Simulation summary

## 4H-silicon carbide, (Mg_Si–Al_Si) defect complex, 4H polytype, charge -1, spin 1, on the hexagonal site of Si and the quasi-cubic site of Si, about Cs symmetry
hybrid DFT (HSE06) results
remark: such values missed their lab check; not corrected for spin contamination
zero-field splitting D (spin-spin part only): 1868 MHz
size of the zero-field splitting E (spin-spin part only): 457 MHz